crystal; symmetry; method; remark; result
SrMgC2O6; No. 148; vdW-DF; -; calculated lowest direct bandgap 5.333 eV
LuAlSi2; No. 164; hybrid DFT (HSE06); doubtful: it includes the strain energy of another functional's geometry; ΔH_f -0.40 eV per atom
bismuth orthovanadate; No. 12; DFT-PBEsol; -; directional harmonic mean hole mass ⟨1/m_h*⟩⁻¹ 1.706 m_0
L10 TaIr; -; DFT (r2SCAN); -; "density of states N(E) averaged over approximately E_F ± 0.2 eV 0.698 states/eV per atom; mean Fermi velocity ⟨v_F⟩ 6.709 10⁵ m/s; orientationally averaged unscreened plasma frequency 7.640 eV; intraband plasma frequency ω_p (E ∥ ab) 7.654 eV; ω_p ∥ c 7.611 eV; bulk resistivity × MFP, directional mean 6.452 10⁻¹⁶ Ω m²"